[r2SCAN+rVV10] iPrOH adsorbed on bare Cu(111), coverage 1.14 per nm², intact (remark: this method missed its lab check): ΔE_ads (negative means binding) = -0.71 eV
[ωB97M-V//r2SCAN+rVV10] SiMe3(NEt2) adsorbed on amorphous SiO2 with 2.1 OSiMe3 and 2.1 OH per nm², not dissociated, surface concentration 0.69E14 cm-2 (remark: not checked against measurements; one small patch, and a learned potential made the glass; the surface is metastable, as it has a lower form): ΔE_ads (negative means binding) = -0.76 eV
[ωB97M-V//r2SCAN+rVV10] GaMe3 adsorbed on bare monoclinic HfO2(001), not dissociated, surface concentration 0.95E14 cm-2 (remark: not checked against measurements; the surface is metastable, as it has a lower form): ΔE_ads (negative means binding) = -1.64 eV
[rev-vdW-DF2//r2SCAN+rVV10] NH3 adsorbed on Ge(110), with one H on each top Ge atom, coverage 0.74 per nm², intact (remark: not checked against measurements): ΔE_ads (negative means binding) = -0.15 eV
[RPBE-D3//r2SCAN+rVV10] acetylacetone (enol) adsorbed on Si(110), with one H on each top Si atom, not dissociated, surface concentration 0.80E14 cm-2 (remark: not checked against measurements; at best metastable, as a reacted form is lower in r2SCAN+rVV10): ΔE_ads (negative means binding) = -0.38 eV
[r2SCAN+rVV10//rev-vdW-DF2] Hacac/Mo(111), Hacac: acetylacetone (enol) (remark: the same calculation in rev-vdW-DF2 missed its lab check): binding energy to the surface (negative if bound) = -2.89 eV, reaction energy to form it from the gases CH₄, H₂O and H₂ = 3.13 eV
[r2SCAN+rVV10] oxygen adatom on a clean platinum (111) surface, adsorbate density 0.94 nm^-2 (remark: this method missed its lab check; the program warned about an electronic state): ΔE_ads (negative means binding) = -4.21 eV, ΔE_ads relative to ½ O₂(g) = -1.38 eV
[RPBE-D3//r2SCAN+rVV10] Mo(CO)₆ adsorption complex on hydroxylated wz-ZnO(101̄0) (3.0 terminal OH/nm², 3.0 bridging OH/nm², 3.0 H₂O/nm²), not dissociated, surface concentration 0.75E14 cm-2 (remark: not checked against measurements): ΔE_ads (negative means binding) = -0.48 eV
[ωB97M-V//r2SCAN+rVV10] Si₂H₆-adsorbed hydroxylated anatase TiO₂ (001) surface, 4.7 terminal OH groups/nm², not dissociated, surface concentration 0.78E14 cm-2 (remark: not checked against measurements; the real surface's reconstruction is left out; at best metastable, as a reacted form is lower in r2SCAN+rVV10): ΔE_ads (negative means binding) = -0.47 eV
[RPBE-D3//r2SCAN+rVV10] C₂H₆/α-Al₂O₃(0001) adsorption system, bare surface, not dissociated, surface concentration 0.73E14 cm-2: ΔE_ads (negative means binding) = -0.44 eV
[RPBE//rev-vdW-DF2] Ni(acac)2 adsorbed on Al/Ni-terminated NiAl(110) precovered with 12.2 Al per nm², 1.64 nm² cell, acac: acetylacetonate (remark: the same calculation in rev-vdW-DF2 missed its lab check on clean surfaces; an adsorbed state may be short-lived): binding energy to the surface (negative if bound) = -0.01 eV
[RPBE-D3//r2SCAN+rVV10] β-Si₃N₄(0001) surface bearing 6.0 NH₂ and 6.0 NH per nm², with adsorbed HfCl₄, not dissociated, surface concentration 0.67E14 cm-2 (remark: not checked against measurements): ΔE_ads (negative means binding) = -1.24 eV
[rev-vdW-DF2] Si₂Cl₆ adsorbed on the clean TiN(100) surface, not dissociated, surface concentration 0.86E14 cm-2 (remark: the same calculation in r2SCAN+rVV10 missed its lab check; partly dissociated, with a bond stretched by over 18%): ΔE_ads (negative means binding) = -2.85 eV
[r2SCAN+rVV10] O₂ on the Ru(0001) surface covered by one monolayer of H occupying fcc threefold hollows, not dissociated, surface concentration 0.99E14 cm-2 (remark: not checked against measurements; at best metastable, as a reacted form is lower in r2SCAN+rVV10; a bond of the surface opens): ΔE_ads (negative means binding) = -0.64 eV
[RPBE//rev-vdW-DF2] CH3 adsorbed on Si-terminated MnP-type RhSi(011) (axes b < a < c) (remark: the same calculation in rev-vdW-DF2 missed its lab check): binding energy to the surface (negative if bound) = -2.25 eV, formation energy w.r.t. CH₄(g) + H₂(g) = 0.12 eV